First-principles data

Task: estimate the r2SCAN meta-GGA result for Ba3Au4Ge2 (C2/m).
Answer: Au–Ge nearest-neighbor distance 2.55 angstrom and Ba–Au nearest-neighbor distance 3.45 angstrom

Q: What does r²SCAN+rVV10 give for Nb3SIBr6 (P3m1)?
A: The Nb–S nearest-neighbor distance is 2.40 angstrom, the Nb–Br nearest-neighbor distance is 2.55 angstrom and the Nb–I nearest-neighbor distance is 2.97 angstrom.

Task: estimate the r2SCAN meta-GGA result for Li3AlF6 (C2/c).
Answer: Al–F nearest-neighbor distance 1.79 angstrom and Li–F nearest-neighbor distance 1.82 angstrom

Q: What does r²SCAN+rVV10 give for C11H20N2O4 (P-1)?
A: The H–O nearest-neighbor distance is 0.99 angstrom, the C–H nearest-neighbor distance is 1.09 angstrom, the C–O nearest-neighbor distance is 1.40 angstrom and the C–N nearest-neighbor distance is 1.46 angstrom.

Q: What does r²SCAN+U give for manganese(III) carbonate (P-1)?
A: The C–O nearest-neighbor distance is 1.24 angstrom and the Mn–O nearest-neighbor distance is 1.87 angstrom.

Task: estimate the r²SCAN+rVV10 result for C14H16MnN2O6 (P21/c).
Answer: H–O nearest-neighbor distance 0.98 angstrom, H–C nearest-neighbor distance 1.08 angstrom, C–O nearest-neighbor distance 1.26 angstrom, N–C nearest-neighbor distance 1.34 angstrom, shortest C–C distance 1.39 angstrom and Mn–O nearest-neighbor distance 2.14 angstrom

Q: What does r2SCAN meta-GGA give for La2Ag3Zn4Al (P-4m2)?
A: The Ag–Zn nearest-neighbor distance is 2.59 angstrom, the Zn–Al nearest-neighbor distance is 2.61 angstrom and the La–Zn nearest-neighbor distance is 3.32 angstrom.

Q: What does r2SCAN meta-GGA give for La3Ni2Rh7 (R-3m)?
A: The Ni–Rh nearest-neighbor distance is 2.51 angstrom, the shortest Rh–Rh distance is 2.65 angstrom, the La–Ni nearest-neighbor distance is 3.07 angstrom and the La–Rh nearest-neighbor distance is 3.08 angstrom.

Q: What does r2SCAN meta-GGA give for Pd2Pt6Al (P42/mnm)?
A: The Pd–Pt nearest-neighbor distance is 2.71 angstrom and the Pt–Al nearest-neighbor distance is 2.72 angstrom.

Q: What does r²SCAN+rVV10 give for Fr3Rb(TeO3)2 (P-3m1)?
A: The Te–O nearest-neighbor distance is 1.86 angstrom, the Rb–O nearest-neighbor distance is 2.82 angstrom and the Fr–O nearest-neighbor distance is 3.15 angstrom.

Task: estimate the r2SCAN meta-GGA result for Sm4Ge3S12 (R3c).
Answer: Ge–S nearest-neighbor distance 2.20 angstrom and Sm–S nearest-neighbor distance 2.83 angstrom

Q: What does r2SCAN meta-GGA give for SrPdGa (P-6m2)?
A: The Pd–Ga nearest-neighbor distance is 2.51 angstrom and the Sr–Pd nearest-neighbor distance is 3.37 angstrom.

Q: What does r2SCAN meta-GGA give for PaPuV2O8 (P1)?
A: The V–O nearest-neighbor distance is 1.83 angstrom, the Pa–O nearest-neighbor distance is 2.17 angstrom and the Pu–O nearest-neighbor distance is 2.25 angstrom.

Q: What does r2SCAN meta-GGA give for NaCuZrTeSe2 (Cmcm)?
A: The Cu–Se nearest-neighbor distance is 2.40 angstrom, the Cu–Te nearest-neighbor distance is 2.59 angstrom, the Zr–Se nearest-neighbor distance is 2.71 angstrom and the Na–Se nearest-neighbor distance is 3.06 angstrom.

Q: What does r²SCAN+U+rVV10 give for LiCo2Cl6 (C2/c)?
A: The Co–Cl nearest-neighbor distance is 2.18 angstrom and the Li–Cl nearest-neighbor distance is 2.48 angstrom.

Task: estimate the r²SCAN+rVV10 result for La4PTe3 (I4/mmm).
Answer: La–P nearest-neighbor distance 2.92 angstrom and La–Te nearest-neighbor distance 3.18 angstrom

Task: estimate the r2SCAN meta-GGA result for K2MgBe2Se4 (C2/m).
Answer: Be–Se nearest-neighbor distance 2.19 angstrom, Mg–Se nearest-neighbor distance 2.67 angstrom and K–Se nearest-neighbor distance 3.31 angstrom

Q: What does r2SCAN meta-GGA give for Nb3C2As (P63/mmc)?
A: The Nb–C nearest-neighbor distance is 2.19 angstrom and the Nb–As nearest-neighbor distance is 2.68 angstrom.

Q: What does r²SCAN+U give for ZnCrO3 (C2/c)?
A: The Cr–O nearest-neighbor distance is 1.79 angstrom and the Zn–O nearest-neighbor distance is 1.93 angstrom.

Task: estimate the r2SCAN meta-GGA result for Sc2CrGa3 (P63/mmc).
Answer: Cr–Ga nearest-neighbor distance 2.60 angstrom and Sc–Ga nearest-neighbor distance 2.96 angstrom

Q: What does r2SCAN meta-GGA give for Ba2IrPdAl4 (Amm2)?
A: The Ir–Al nearest-neighbor distance is 2.53 angstrom, the Pd–Al nearest-neighbor distance is 2.58 angstrom, the Ba–Ir nearest-neighbor distance is 3.18 angstrom and the Ba–Pd nearest-neighbor distance is 3.22 angstrom.

Q: What does r²SCAN+U give for CaNi2O4 (C2/m)?
A: The Ni–O nearest-neighbor distance is 1.84 angstrom and the Ca–O nearest-neighbor distance is 2.14 angstrom.

Task: estimate the r2SCAN meta-GGA result for Sc3CuSi2 (Pnma).
Answer: Cu–Si nearest-neighbor distance 2.37 angstrom, Sc–Cu nearest-neighbor distance 2.66 angstrom and Sc–Si nearest-neighbor distance 2.75 angstrom

Task: estimate the r²SCAN+rVV10 result for MFM-300(V) (C16H8O10V2).
Answer: H–O nearest-neighbor distance 0.96 angstrom, H–C nearest-neighbor distance 1.08 angstrom, C–O nearest-neighbor distance 1.26 angstrom, shortest C–C distance 1.39 angstrom and V–O nearest-neighbor distance 1.98 angstrom